When cubic Ga3 Os1 Tb1 (space group Pm$\bar{3}$m, cubic) is calculated with r²SCAN, the formation energy is -0.55 eV per atom. We ran r²SCAN+U on orthorhombic F6 Na1 Sr1 V1 (space group P2$_{1}$2$_{1}$2$_{1}$, orthorhombic) (remark: the magnetic order is undecided) and found that its largest atomic moment is 1.53 μB, its magnetisation is 0.18 T and its lead of parallel spins over the best other order is 0.0 meV per magnetic atom. When monoclinic barium gallate (space group P2$_{1}$/m, monoclinic) is calculated with HSE, the calculated band gap is 4.92 eV. When YBi3Se6 (space group R-3) is calculated with r²SCAN+rVV10, the formation energy is -0.77 eV per atom. When the spinel magnesium ferrite(1 0 0) surface is calculated with r²SCAN, the surface energy is 1.06 J/m². We ran r²SCAN on double perovskite barium indium tantalate and found that its density is 7.72 g/cm³, its energy above competing phases is -71 meV/atom and its cohesive energy is 6.11 eV/atom. We ran r²SCAN, for the best-conducting or the mean polarisation on La5Sn2Bi2 (space group Cmce) (remark: above a zero of ε1 at 0.88 eV that is too damped to count) and found that its energy of the lowest plasmon for the best-conducting or the mean polarisation is 12.61 eV. We ran r²SCAN+rVV10 on monoclinic Ge2 S2 Se1 (space group Cc, monoclinic) and found that its shear modulus is 7 GPa and its Young's modulus is 19 GPa. We ran the bands' velocities (r²SCAN, with PBEsol's spin-orbit correction) on Sc4Sb3S (space group Cmmm) and found that its plasma energy in r2SCAN, with any correction for spin-orbit coupling is 3.42 eV. We ran r²SCAN on the orthorhombic Al2 In1 P3(1 0 0) surface (space group Imm2, orthorhombic) and found that its surface energy is 0.91 J/m². We ran HSE on foordite tin niobate and found that its magnetic moment is 0.00 μB per atom. We ran r²SCAN on the (101) surface of Sr2ZnAl7 (space group P4mm) and found that its surface energy is 0.99 J/m².